r²SCAN gives TlIn₂Bi in P4/mmm, no. 123 an average volume per atom of 29 A^3/atom.